Simulation summary

Calculations on a Zn atom (bonded to 4 O at 1.92 to 2.07 Å) in amorphous Ga-Zn oxide (Ga:Zn = 1:5) (defect-free, quenched sample 6) with LAK on r2SCAN geometries (remark: such values missed their lab check; a learned potential made the glass) yield a quadrupole coupling C_Q of ⁶⁷Zn of -17.7 MHz.
Calculations on a Zn atom (bonded to 3 O; 3.05 Å from the defect) at an O vacancy (charge 0; the missing O was bonded to 1 In and 3 Zn; nearest metals Zn at 1.7 Å, Zn at 1.9 Å, Zn at 2.0 Å, In at 2.6 Å and Zn at 3.1 Å) in amorphous In-Zn oxide (In:Zn = 1:5) with LAK on r2SCAN geometries (remark: such values missed their lab check; a learned potential made the glass; it may ionize in a larger cell) yield a quadrupole coupling C_Q of ⁶⁷Zn of 50.4 MHz.
Calculations on a Zn atom (with a share of the trapped electrons; neighbours O at 1.90 and 2.01 Å; nearest metal In at 2.55 Å; 1.17 Å from the defect) at an O vacancy (charge 0; the missing O was bonded to 1 In and 2 Zn; nearest metals Zn at 1.2 Å, In at 1.8 Å, Zn at 2.5 Å, Zn at 3.3 Å and Zn at 3.3 Å) in amorphous In-Ga-Zn oxide (In:Ga:Zn = 2:1:3) with LAK on r2SCAN geometries (remark: such values missed their lab check; a learned potential made the glass) yield a quadrupole coupling C_Q of ⁶⁷Zn of 45.3 MHz and a field-gradient asymmetry η of 0.57.
Calculations on a Zn atom (bonded to 4 O; 2.65 Å from the defect) at an O vacancy holding two H (charge +2; as one H on metal and a hydroxyl; the missing O was bonded to 4 Zn; nearest metals Zn at 1.8 Å, Zn at 1.9 Å, Zn at 2.1 Å, Zn at 2.4 Å and Zn at 3.4 Å) in amorphous gallium zinc oxide with an atomic Ga:Zn ratio of 1:2 with LAK on r2SCAN geometries (remark: such values missed their lab check; a learned potential made the glass) yield a quadrupole coupling C_Q of ⁶⁷Zn of -22.9 MHz.
With r2SCAN with semicore states, we obtain for a Zn atom (bonded to 4 O at 1.94 to 2.04 Å) (the lower in coupling of 2 such) in amorphous multicomponent oxide with In, Ga and Zn cations in a mole ratio of 1:3:6 (defect-free quenched configuration #6) (remark: such values missed their lab check; a learned potential made the glass) a quadrupole coupling C_Q of ⁶⁷Zn of -9.4 MHz.
Calculations on a Zn atom (bonded to 4 O; 3.23 Å from the defect) at an O vacancy (charge +2; the missing O was bonded to 2 In and 1 Zn; nearest metals In at 2.3 Å, Zn at 2.6 Å, Zn at 2.8 Å, In at 2.9 Å and Zn at 3.2 Å) in amorphous multicomponent oxide with In, Ga and Zn cations in a mole ratio of 2:1:2 with LAK on r2SCAN geometries (remark: such values missed their lab check; a learned potential made the glass) yield a quadrupole coupling C_Q of ⁶⁷Zn of -19.8 MHz.
Calculations on a Zn atom (bonded to 4 O; 3.42 Å from the defect) at an O vacancy (charge +2; the missing O was bonded to 1 Ga and 3 Zn; nearest metals Zn at 2.2 Å, Zn at 2.3 Å, Zn at 2.3 Å, Ga at 2.7 Å and Zn at 3.2 Å) in amorphous multicomponent oxide with In, Ga and Zn cations in a mole ratio of 1:1:2 with LAK on r2SCAN geometries (remark: such values missed their lab check; a learned potential made the glass) yield a quadrupole coupling C_Q of ⁶⁷Zn of 22.2 MHz.
Calculations on a Zn atom (bonded to 4 O at 1.90 to 2.04 Å) in amorphous gallium zinc oxide with an atomic Ga:Zn ratio of 2:1 (defect-free quenched configuration #7) with LAK on r2SCAN geometries (remark: such values missed their lab check; a learned potential made the glass) yield a quadrupole coupling C_Q of ⁶⁷Zn of 25.2 MHz.
With LAK on r2SCAN geometries, we obtain for a Zn atom (bonded to 4 O; to 5 O without the defect; 3.87 Å from the defect) at an O vacancy holding one H (charge -1; as H on metal; the missing O was bonded to 4 Zn; nearest metals Zn at 1.7 Å, Zn at 1.8 Å, Zn at 2.3 Å, Zn at 3.2 Å and Zn at 3.4 Å) in amorphous In-Zn oxide (In:Zn = 1:2) (remark: such values missed their lab check; a learned potential made the glass; it may ionize in a larger cell; metals trap two of the electrons, and in HSE06 such forms are almost never as stable as charge +1; includes a lasting rearrangement of the glass; the sign means little, as η is near 1) a quadrupole coupling C_Q of ⁶⁷Zn of 10.7 MHz.
With r2SCAN, we obtain for a Zn atom (bonded to 4 O; to 5 O without the defect; 3.60 Å from the defect) at an O vacancy (charge 0; the missing O was bonded to 2 In and 2 Zn; nearest metals In at 1.9 Å, In at 1.9 Å, Zn at 2.2 Å, Zn at 2.3 Å and Ga at 3.4 Å) in amorphous phase of InGaZnO$_4$ (3 K/ps quench) (remark: such values missed their lab check; a learned potential made the glass) a quadrupole coupling C_Q of ⁶⁷Zn of 28.7 MHz and a field-gradient asymmetry η of 0.31.
With r2SCAN, we obtain for a Zn atom (bonded to 4 O; 3.70 Å from the defect) at interstitial H (charge -1; as H on metal; nearest metals Zn at 1.6 Å, Ga at 1.9 Å, Ga at 2.7 Å, Zn at 2.7 Å and Zn at 3.6 Å) in amorphous In-Ga-Zn oxide (In:Ga:Zn = 1:3:2) (remark: such values missed their lab check; a learned potential made the glass; usually not the lowest form at this charge) a quadrupole coupling C_Q of ⁶⁷Zn of -14.2 MHz and a field-gradient asymmetry η of 0.45.
With r2SCAN, we obtain for a Zn atom (bonded to 4 O; 3.52 Å from the defect) at an O vacancy holding one H (charge +1; as H on metal; the missing O was bonded to 2 Ga and 1 Zn; nearest metals Ga at 1.8 Å, Ga at 1.9 Å, Zn at 2.6 Å, Zn at 2.9 Å and Ga at 3.3 Å) in amorphous gallium zinc oxide with an atomic Ga:Zn ratio of 1:1 (remark: such values missed their lab check; a learned potential made the glass) a quadrupole coupling C_Q of ⁶⁷Zn of -17.2 MHz and a field-gradient asymmetry η of 0.61.
Calculations on a Zn atom (bonded to 4 O; 2.29 Å from the defect) at interstitial H (charge +1; as a hydroxyl; nearest metals Zn at 2.3 Å, In at 2.6 Å, In at 2.6 Å, In at 2.6 Å and In at 3.0 Å) in amorphous multicomponent oxide with In, Ga and Zn cations in a mole ratio of 3:1:1 with HSE06 on r2SCAN geometries (remark: such values missed their lab check; a learned potential made the glass; the structure isn't a minimum in HSE06; includes a lasting rearrangement of the glass) yield a quadrupole coupling C_Q of ⁶⁷Zn of 17.6 MHz.